Simulation summary

We ran r²SCAN-D4/SMD//B3LYP-D4 on the aqueous cleavage of the Si-C bond of Si(OSiH3)2(OH)-CH3 (a cluster model of a low-k organosilicate) by HF (3 further explicit waters, etchant at 1 mol/L, an alternative to the lowest path found, associative path) (remark: this method missed its lab check) and found that its largest free energy barrier at 25 °C measured from the reactants or any preceding minimum is 156.4 kJ/mol.

We ran r²SCAN-D4/SMD//B3LYP-D4 on the breaking of the Si-N bond in a cluster model of SiCN, Si(NH2)3-NHCH3, on reaction with H3PO4 in the aqueous phase (plus 3 explicit H2O, etchant conc. 1 M, proceeding associatively) (remark: this method missed its lab check; probably overstates the barrier, as another protonated group would leave first; ωB97M-V's Si-N barriers are far below those from measured etch rates) and found that its largest free energy barrier at 25 °C measured from the reactants or any preceding minimum is 50.0 kJ/mol and its base-10 logarithm of the per-bond Eyring rate in s⁻¹ at 25 °C and an etchant concentration of 1 mol L⁻¹ is 4.0.

We ran ωB97M-V/SMD//B3LYP-D4 on the aqueous cleavage of the Si-O bond of Si(OH)-O at a bridgehead of the cage Si(OSiH2O)3SiH (a cluster model of SiO2) by acid hydrolysis with H3O⁺ (plus 3 explicit H2O, etchant conc. 1 M, proceeding associatively) (remark: this method missed its lab check; probably too high, as the hydronium must stay beside the bond) and found that its largest free energy barrier at 25 °C measured from the reactants or any preceding minimum is 92.7 kJ/mol, its base-10 logarithm of the per-bond Eyring rate in s⁻¹ at 25 °C and an etchant concentration of 1 mol L⁻¹ is -3.5 and its log k_2 (Eyring, per bond, k_2 in M⁻¹ s⁻¹, 25 °C, infinite dilution) is -3.5.

We ran LC-ωPBE-D3(BJ)/SMD//B3LYP-D4 on HCl-mediated Sn–O bond scission in aqueous Sn(OH)3-OSn(OH)2CH3 (a molecular model of a tin-oxo photoresist) (3 extra explicit H2O, [preassociated etchant] = 1 M, via initial coordination of the entering group to the metal) (remark: this method missed its lab check; the metal has fewer neighbors than in many solids, so may react far more easily than its film; the metal may hold too few waters; ωB97M-V's barriers on metals are below measured ones; forms with a further bridge, which can be much lower, were left out) and found that its largest free energy barrier at 25 °C measured from the reactants or any preceding minimum is 29.1 kJ/mol and its decadic logarithm of the Eyring–Polanyi rate per bond in s⁻¹ at 25 °C with the pre-formed etchant complex at 1 mol dm⁻³ is 7.7.

When the aqueous cleavage of the Ge-Ge bond of Ge(GeH3)(OH)2-GeH3 (a cluster model of germanium) by two HF (3 extra explicit H2O, preassociated etchant at 1 mol/L, alternative to the lowest path found, direct route, no adduct) is calculated with r²SCAN-D4/SMD//B3LYP-D4 (remark: this method missed its lab check; ωB97M-V's barriers for Ge and SiGe are far above those from measured etch rates), the largest free energy barrier at 25 °C measured from the reactants or any preceding minimum is 137.1 kJ/mol.

When the aqueous cleavage of the Si-N bond of Si(OSiH3)3-NHSiH3 (a cluster model of silicon oxynitride) by water (3 further explicit waters, in pure water, an alternative to the lowest path found, associative path) is calculated with ωB97M-V/SMD//B3LYP-D4 (remark: this method missed its lab check; ωB97M-V's Si-N barriers are far below those from measured etch rates), the largest free energy barrier at 25 °C measured from the reactants or any preceding minimum is 88.2 kJ/mol.

We ran r²SCAN-D4/SMD//B3LYP-D4 on the aqueous cleavage of the Si-O bond of Si(CH=CH2)(OH)2-OSiH3 (a cluster model of a low-k film or a silane's monolayer) by HF2⁻ (plus 3 explicit H2O, etchant conc. 1 M, proceeding associatively) (remark: this method missed its lab check) and found that its largest free energy barrier at 25 °C measured from the reactants or any preceding minimum is 41.8 kJ/mol and its base-10 logarithm of the per-bond Eyring rate in s⁻¹ at 25 °C and an etchant concentration of 1 mol L⁻¹ is 5.5.

When the acid hydrolysis of the Si–Si bond in the silicon cluster model Si(SiH3)(OH)2-SiH3 by H3O⁺ in aqueous solution (1 M etchant, +3 explicit H2O, direct reaction, no adduct formed) is calculated with LC-ωPBE-D3(BJ)/SMD//B3LYP-D4 (remark: this method missed its lab check; probably too high, as the hydronium must stay beside the bond), the largest free energy barrier at 25 °C measured from the reactants or any preceding minimum is 152.3 kJ/mol and the base-10 logarithm of the per-bond Eyring rate in s⁻¹ at 25 °C and an etchant concentration of 1 mol L⁻¹ is -13.9.